Formula  Symmetry  Method  Remark  Formation energy from the elements [eV per atom]  measured
niobium disulfide (NbS2)  No. 160  DFT-PBEsol  doubtful: it includes the strain energy of another functional's geometry  -1.07  NbS2 (phase not stated): formation enthalpy = -356 kJ/mol (298.15 K)